Calculated properties

According to r²SCAN+rVV10, C24H24FeN6O2Se2 [P-1] has a field gradient Vzz (Fe) of 16.3 ×10²¹ V/m², a field gradient's asymmetry (Fe) of 0.34, a field gradient Vzz (O) of -15.2 ×10²¹ V/m², a field gradient's asymmetry (O) of 0.97, a quadrupole coupling size (O) of 9.40 MHz and a highest NQR line (O) of 2.50 MHz.
At the r²SCAN+rVV10 level, K<sub>4</sub>TlCe<sub>3</sub>Se<sub>8</sub> [R-3m, No. 166] shows a field gradient Vzz (Tl) of 1.74 ×10²¹ V/m² and a field gradient's asymmetry (Tl) of 0.00.
According to DFT-r2SCAN, TaRh<sub>5</sub>Ga<sub>4</sub> [P4/mmm, No. 123] has a field gradient Vzz (Ta) of 2.40 ×10²¹ V/m², a field gradient's asymmetry (Ta) of 0.00, a quadrupole coupling size (Ta) of 184 MHz and a highest NQR line (Ta) of 39.3 MHz.
At the DFT-r2SCAN level, FeRh<sub>9</sub>Pt<sub>2</sub> [P4/mmm, No. 123] shows a field gradient Vzz (Fe) of -0.95 ×10²¹ V/m² and a field gradient's asymmetry (Fe) of 0.00.
According to r²SCAN+rVV10, YInTe<sub>2</sub> [Amm2, No. 38] has a field gradient Vzz (Y) of 1.38 ×10²¹ V/m², a field gradient's asymmetry (Y) of 0.54, a field gradient Vzz (In) of -11.9 ×10²¹ V/m², a field gradient's asymmetry (In) of 0.56, a quadrupole coupling size (In) of 222 MHz and a highest NQR line (In) of 36.0 MHz.
At the r²SCAN+U level, LiCr(PO4)F [P-1] shows a field gradient Vzz (F) of 9.88 ×10²¹ V/m² and a field gradient's asymmetry (F) of 0.75.
At the r²SCAN+rVV10 level, AgBiSe<sub>2</sub> [P-3m1, No. 164] shows a field gradient Vzz (Ag) of 1.02 ×10²¹ V/m², a field gradient's asymmetry (Ag) of 0.00, a field gradient Vzz (Bi) of 11.2 ×10²¹ V/m², a field gradient's asymmetry (Bi) of 0.00, a quadrupole coupling size (Bi) of 115 MHz and a highest NQR line (Bi) of 19.1 MHz.
According to DFT-r2SCAN, In<sub>2</sub>MoO<sub>6</sub> [P4<sub>2</sub>/mnm, No. 136] has a field gradient Vzz (In) of 3.77 ×10²¹ V/m², a field gradient's asymmetry (In) of 0.72, a quadrupole coupling size (In) of 70.4 MHz, a highest NQR line (In) of 11.2 MHz, a field gradient Vzz (Mo) of 4.19 ×10²¹ V/m² and a field gradient's asymmetry (Mo) of 0.05.
At the DFT-r2SCAN level, HfSiS [P4/nmm, No. 129] shows a field gradient Vzz (S) of -1.97 ×10²¹ V/m², a field gradient's asymmetry (S) of 0.00, a quadrupole coupling size (S) of 3.31 MHz and a highest NQR line (S) of 1.65 MHz.
According to DFT-r2SCAN, Rb<sub>2</sub>Ag(SCN)<sub>3</sub> [P2<sub>1</sub>/c, No. 14] has a field gradient Vzz (Ag) of -5.17 ×10²¹ V/m² and a field gradient's asymmetry (Ag) of 0.93.
According to DFT-r2SCAN, GeO2 [I-42d] has a field gradient Vzz (Ge) of 1.00 ×10²¹ V/m², a field gradient's asymmetry (Ge) of 0.00, a quadrupole coupling size (Ge) of 4.73 MHz, a highest NQR line (Ge) of 0.788 MHz, a field gradient Vzz (O) of 12.1 ×10²¹ V/m² and a field gradient's asymmetry (O) of 0.58.
At the DFT-r2SCAN level, Zr<sub>3</sub>Sn [Pmmn, No. 59] shows a field gradient Vzz (Sn) of 3.96 ×10²¹ V/m² and a field gradient's asymmetry (Sn) of 0.98.